| Compound | Space group | System | Functional | Remark | Result |
|---|---|---|---|---|---|
| amorphous SiCN:H dielectric whose H atomic fraction is 39% (represented by Si36N22C28H54) | - | reaction Si-N + CH3OH → Si-OCH3 + H-N of one molecule with one Si-N bond, at one 1.72 Å bond picked as typical, with the attacked Si bonded to 2 N and 2 C, and the leaving N to 3 Si at angles of 113° and 121° to the bond, with the molecule beside it, before it reacts | r2SCAN+rVV10 | the glass is a bond-switching model | Bader charge of the attacked Si 2.95 e; Bader charge of the leaving N -2.33 e; Bader charge of the molecule's O -1.18 e; Bader charge of the transferred H 0.60 e |
| La_i in amorphous SiO2 | - | q = 0, average of the lowest-energy sites of the cells | DFT-r2SCAN | this method missed its lab check; a learned potential made the glass | distance from La to its nearest atom 2.18 Å |
| dissociative ionization of gaseous IrO2(OH)2 by electron impact to give IrO2(OH) + OH⁺ + 2 e⁻ | - | - | ωB97M-V//ωB97X-D3(BJ) | not checked against measurements | thermochemical threshold energy at 0 K 14.58 eV |
| wurtzite AlN with Lu on 25% of the cation sites | - | stress-free, one quasi-random Al36Lu12N48 cell | r2SCAN+rVV10 | - | longitudinal sound speed along c at open circuit 7.37 km/s |
| reaction Mo(NH2)(Cp)* → Mo(NH2)* + (Cp)* on Mo/N-terminated β-Mo2N(001) | - | - | harmonic transition-state theory on optB88-vdW//rev-vdW-DF2 | the same calculation in rev-vdW-DF2 missed its lab check on barriers; DFT didn't follow the whole path | log10 of the forward rate constant in s⁻¹ (200 °C) -0.8; log10 of the forward rate constant in s⁻¹ (300 °C) 1.7; log10 of the forward rate constant in s⁻¹ (400 °C) 3.4; log10 of the backward rate constant in s⁻¹ (300 °C, per site at unit coverages) 8.6 |
| GeAsSe | Pnna, #52 | Al interstitial | DFT-HSE06 | a lower state may be missing; a further charge may be stable; this method missed its lab check | highest stable charge 3 e; lowest stable charge -1 e |
| SiO2 on Si0.5Ge0.5(001) strained to Si | - | O atom (bonded to 2 Si at 1.61 to 1.62 Å with an angle of 136°; 5.4 Å into the amorphous SiO2 from the interface) in a stack | r2SCAN ΔSCF on HSE06 geometries | atoms' shifts narrowly missed their lab check; one small model of the interface; the alloy is an ordered stand-in | core-level O 1s binding-energy shift (relative to the mean line inside the amorphous SiO2) -0.04 eV |
| gas-phase reaction SiH3I → SiH3 + I | - | - | a collision-limit estimate on r2SCAN-D4//PBE0-D3(BJ) | not checked against measurements | log10 of an upper bound on the high-pressure rate constant in s⁻¹ (200 °C) -15.9; log10 of an upper bound on the high-pressure rate constant in s⁻¹ (300 °C) -10.2; log10 of an upper bound on the high-pressure rate constant in s⁻¹ (400 °C) -6.3 |
| originally adsorbate-free Ge(100) with buckled dimer rows in p(2×2) order, with 15.6 F nm⁻² added by adsorption | - | reaction F(g) → F(surface), lateral cell area of 1.28 nm² | r2SCAN+rVV10 | this method missed its lab check on metals; a rebuilt layer, which a real surface needn't reach | mean reaction energy (from zero up to this coverage) -4.40 eV |
| monoclinic HfO2(001) on amorphous SiO2 | - | Hf atom (bonded to 2 H at 2.02 Å and 6 O at 2.10 to 2.40 Å; bonded to the added H; 1.4 Å into the monoclinic HfO2 from the interface) at an O vacancy with added 2 H (charge 0; 1.2 Å into the monoclinic HfO2 from the interface) in a stack | PBEsol ΔSCF on HSE06 geometries | atoms' shifts narrowly missed their lab check; one small model of the interface; the frozen core made Hf's shifts 21% too large in test molecules | core-level Hf 4f binding-energy shift (relative to the same atom without the defect) -0.18 eV; initial-state part of the Hf 4f shift (relative to the same atom without the defect) 0.03 eV; final-state (screening) part of the Hf 4f shift (relative to the same atom without the defect) -0.21 eV |
| amorphous In-Ga-Zn-O (In:Ga:Zn = 5:1:6) | - | O atom (neighbours Ga at 1.88 Å (which has 4 O), In at 2.11 Å (5 O), In at 2.25 Å (6 O); 3.24 Å from the defect) at an O vacancy holding one H (charge -1; as H on metal; the missing O was bonded to 2 In and 2 Zn; nearest metals Zn at 2.0 Å, Zn at 2.1 Å, In at 2.1 Å, In at 2.3 Å and In at 3.7 Å) | DFT-r2SCAN | not checked against measurements; a learned potential made the glass; metals trap two of the electrons, and in HSE06 such forms are almost never as stable as charge +1; includes a lasting rearrangement of the glass; without the cell's charged background, about 0.2 eV higher per unit of positive charge; with the core hole its sign may differ | initial-state O 1s binding-energy shift (relative to its element's mean in the defect-free film) 0.01 eV; initial-state O 1s binding-energy shift (relative to the same atom without the defect) -0.42 eV |
| amorphous Al2O3 with 7.2 F per nm² | - | O atom (bonded to C) of intact adsorbed CoCp(CO)2, coverage 0.90 per nm² | r2SCAN ΔSCF on r2SCAN+rVV10 geometries | its lab check passed, but had no case like this; one small patch, and a learned potential made the glass; the surface is metastable, as it has a lower form; a bond of the surface opens | core-level O 1s binding energy (from the vacuum level of the adsorbate-free surface, calibrated to one measured line) 539.69 eV; core-level O 1s binding-energy shift (relative to the substrate's own line) 1.97 eV; initial-state part of the O 1s shift (relative to the substrate's own line) 1.91 eV; final-state (screening) part of the O 1s shift (relative to the substrate's own line) 0.06 eV |
| dissociative ionization of gaseous NiF(OH) by electron impact to give NiF + OH⁺ + 2 e⁻ | - | - | PBE0-D3(BJ)//ωB97X-D3(BJ) | not checked against measurements | thermochemical threshold energy at 0 K 17.10 eV |
| AlHBr* → AlBr* + H* on the Al-terminated Al3Ti(110) surface | - | - | harmonic transition-state theory on rev-vdW-DF2 | this method missed its lab check on barriers | log10 of the forward rate constant in s⁻¹ (200 °C) 10.0; log10 of the forward rate constant in s⁻¹ (300 °C) 10.6; log10 of the forward rate constant in s⁻¹ (400 °C) 11.0; log10 of the backward rate constant in s⁻¹ (300 °C, per site at unit coverages) 10.8 |
| gas-phase dissociation ZrPhCl3 → ZrPhCl2 + Cl | - | - | PBE0-D3(BJ)//ωB97X-D3(BJ) | not checked against measurements | bond dissociation energy at 0 K 5.05 eV |
| Al-site P at the [1-10] symmetric tilt Σ3 (112) grain boundary in CsCl-type RhAl | - | 1 solute atom per 0.87 nm² | DFT-r2SCAN | not checked against measurements | Rice-Wang change in the work of separation per solute atom (negative if embrittling) (solute at its most stable site on either fracture surface) -1.73 eV; change in the work of separation per area (solute at its most stable site on either fracture surface) -0.32 J/m²; free-surface segregation energy from a substitutional site in bulk RhAl (negative if bound) (solute at its most stable site on either fracture surface) -2.67 eV |